We ran transition-state theory on optB88-vdW//r2SCAN+rVV10 on Mo(CO)6 adsorbed on a full inhibitor layer of hexafluoroacetylacetone (enol) (bound by Hhfac + OH* → C5HO2F6* + H2O; 2.7 per nm²) on a-Al$_{2}$O$_{3}$ with a surface OH coverage of 7.2 per nm² (1.11 nm² cell, gas at 10 Pa) (remark: not checked against measurements; one patch of a glass that a learned potential made; the slab has a lower form; with estimated vibrations) and found that its log10 θ$_{eq}$ of the intact molecule at 250 °C, neglecting reactions is -6.7.
We ran transition-state theory on rev-vdW-DF2//r2SCAN+rVV10 on tetrakis(dimethylamido)hafnium adsorbed on a full inhibitor layer of acetic acid (bound by AcOH → C2H3O2* + ½ H2; 6.8 per nm²) on clean (0001) facet of Co (1.47 nm² cell, gas at 10 Pa) (remark: not checked against measurements; with estimated vibrations) and found that its log10 θ$_{eq}$ of the intact molecule at 250 °C, neglecting reactions is -10.7.